| Formula | System | Method | Remark | Result |
|---|---|---|---|---|
| Cl (one atom) on suspended graphene with a 21.8° tilt boundary of pentagons and heptagons | where the atom lands | r2SCAN+rVV10 | - | guest–midplane distance 2.33 Å; QTAIM charge of Cl -0.35 e; m_Cl within the PAW augmentation sphere 0.00 μB; minimum guest-to-sheet chlorine–carbon distance r_min 2.03 Å; largest sheet-atom displacement 0.63 Å; total spin magnetic moment 0.00 μB |
| single Ta adatom on free-standing pristine monolayer 1H-MoS2 under 2% biaxial tensile strain | as adsorbed | r2SCAN+rVV10 | this method missed its lab check | distance of the atom from the monolayer mid-plane 2.22 Å |
| single Ar atom on free-standing 1H-WSe2 (monolayer), two Se vacancies, one per face, at the shortest possible distance | at the maximum of the minimum-energy path through the sheet | r2SCAN+rVV10 | bonds of the sheet break open; new bonds form within the sheet | guest–midplane distance 0.93 Å; in-plane radial distance r from the defect center 0.72 Å; QTAIM charge of Ar -0.09 e; minimum guest-to-sheet argon–tungsten distance r_min 2.64 Å; in-plane dilation Δr of the opening, as the mean displacement of the closest atoms away from the guest 0.84 Å; largest sheet-atom displacement 1.78 Å |
| Se (one atom) on suspended graphene with a 21.8° tilt boundary of pentagons and heptagons | where the atom lands | r2SCAN+rVV10 | - | guest–midplane distance 2.18 Å; QTAIM charge of Se 0.01 e; m_Se within the PAW augmentation sphere 0.00 μB; minimum guest-to-sheet selenium–carbon distance r_min 2.04 Å; largest sheet-atom displacement 0.76 Å; total spin magnetic moment 0.00 μB |
| one Ca atom on a free-standing 1H-MoSe2 sheet missing one complete MoSe_6 trigonal prism | at the first-order saddle point of the penetration path | r2SCAN+rVV10 | - | distance of the atom from the monolayer mid-plane 0.00 Å; QTAIM charge of Ca 1.43 e; Hirshfeld spin moment of Ca 0.23 μB; total magnetic moment 4 μB; closest Ca–Mo distance 3.25 Å; structural deformation energy of the sheet 0.50 eV |
| single Pt adatom on free-standing pristine monolayer 1H-MoS2 under 6% biaxial tensile strain | as adsorbed | r2SCAN+rVV10 | this method missed its lab check | distance of the atom from the monolayer mid-plane 2.61 Å |
| one Zr atom on free-standing monolayer h-BN with a four-atom hole (one N and its three neighbours) whose 6 rim atoms each carry one H | where it lands | r2SCAN+rVV10 | this method missed its lab check | distance of the atom from the monolayer mid-plane 2.13 Å |